Simulation summary

## ScNiSi$_{2}$ (Cmcm)
r2SCAN results
density: 4.51 g cm⁻³
E$_{hull}$ (compound itself excluded from the hull): -10 meV per atom
Fermi-level density of states: 0.35 per eV per atom

## Pt$_{3}$HgTl$_{2}$ (P6/mmm)
r2SCAN results
density: 15.35 g cm⁻³
E$_{hull}$ (compound itself excluded from the hull): 20 meV per atom
E$_{coh}$ per atom: 3.75 eV atom⁻¹
Fermi-level density of states: 0.40 per eV per atom

## NaHCl2 (Pnnm)
r2SCAN results
density: 1.90 g cm⁻³
E$_{hull}$ (compound itself excluded from the hull): 5 meV per atom
E$_{coh}$ per atom: 2.84 eV atom⁻¹

## K$_{4}$BaP$_{2}$Se (I4/mcm)
r2SCAN results
density: 2.85 g cm⁻³
E$_{hull}$ (compound itself excluded from the hull): 72 meV per atom
E$_{coh}$ per atom: 2.74 eV atom⁻¹

## PdHgPb (F-43m)
r2SCAN results
density: 12.02 g cm⁻³
E$_{hull}$ (compound itself excluded from the hull): 31 meV per atom
E$_{coh}$ per atom: 2.64 eV atom⁻¹
Fermi-level density of states: 0.36 per eV per atom

## Ti6BP2 (P-62m)
r2SCAN results
density: 4.76 g cm⁻³
E$_{hull}$ (compound itself excluded from the hull): -22 meV per atom
E$_{coh}$ per atom: 5.58 eV atom⁻¹
Fermi-level density of states: 0.29 per eV per atom

## Th$_{2}$Re$_{3}$Tc (P6$_{3}$/mmc)
r2SCAN results
density: 15.82 g cm⁻³
E$_{hull}$ (compound itself excluded from the hull): -17 meV per atom
E$_{coh}$ per atom: 6.91 eV atom⁻¹
Fermi-level density of states: 0.77 per eV per atom

## LaNiCd2 (Cmcm)
r2SCAN results
density: 8.11 g cm⁻³
E$_{hull}$ (compound itself excluded from the hull): -11 meV per atom
E$_{coh}$ per atom: 3.04 eV atom⁻¹
Fermi-level density of states: 0.47 per eV per atom

## Li$_{4}$SrSb$_{2}$ (R$\bar{3}$m)
r²SCAN+rVV10 results
density: 3.70 g cm⁻³
E$_{hull}$ (compound itself excluded from the hull): -5 meV per atom
E$_{coh}$ per atom: 2.91 eV atom⁻¹

## calcium hafnium oxide (CaHfO$_{3}$) (Cmcm)
PBE results
density: 6.94 g cm⁻³
E$_{hull}$ (compound itself excluded from the hull): 65 meV per atom
E$_{coh}$ per atom: 6.81 eV atom⁻¹

## LiSr$_{2}$PdH$_{5}$ (Pmmm)
r2SCAN results
density: 4.33 g cm⁻³
E$_{hull}$ (compound itself excluded from the hull): 37 meV per atom
E$_{coh}$ per atom: 2.90 eV atom⁻¹
Fermi-level density of states: 0.21 per eV per atom

## MoO3·H2O (P21)
PBEsol results
density: 3.65 g cm⁻³
measured: H2MoO4 (phase not stated): density = 3.112 g/cm³